At the AM05 level, Mn4Rh4BiSb3 (space group P-43m) (remark: doubtful: it includes the strain energy of another functional's geometry) shows an enthalpy of mixing ΔH_mix from the F4̄3m end members MnRhSb and MnRhBi of 2.151 meV/atom.